- Ag1 Mn3 S8 Sn2 [No. 160]: r²SCAN magnitude of ms(Mn) with SOC 4.03 Bohr magnetons
- Cl9 Cs3 Na2 U1 [No. 164]: r²SCAN+U magnitude of ms(U) with SOC 1.76 Bohr magnetons, net spin magnetic moment including spin–orbit interaction 1.89 μB per formula unit